[PBEsol at r2SCAN's lattice] monoclinic hafnia (space group P21/c, No. 14), Sr substitutional on Hf paired with H at an interstitial site, charge state -1, C1 symmetry: H-O bond distance at the defect site = 0.989 Å, d(H···O) from the defect H to the closest acceptor it faces = 1.872 Å
[RPBE at r2SCAN's lattice] low quartz (silicon dioxide), B substitutional on Si paired with H at an interstitial site, charge state 0, C1 symmetry: H-O bond distance at the defect site = 0.973 Å, d(H···O) from the defect H to the closest acceptor it faces = 2.256 Å, mean B–O distance (defect B to 3 O neighbours) = 1.384 Å
[PBEsol at r2SCAN's lattice] monoclinic ZrO2 (space group P21/c), Sc on Zr's site next to interstitial H, charge 0, C1 symmetry: H-O bond distance at the defect site = 1.006 Å, d(H···O) from the defect H to the closest acceptor it faces = 1.753 Å